a SnS-type SiGeSeTe monolayer with Si and Te on top and Ge and Se on the bottom (optimized from a polar starting geometry) was studied in r2SCAN+rVV10 (remark: not checked against measurements; another form is lower than the polar one), where its lattice period along the armchair axis equals 4.369 Å, its unit-cell length along the zig-zag direction equals 3.969 Å, its thickness measured from the bottom atomic plane to the top atomic plane equals 2.68 Å, its in-plane polar displacement of the cations along the armchair (AC) direction equals 0.418 Å and its electrostatic potential offset of the upper vacuum from the lower vacuum equals -0.180 V.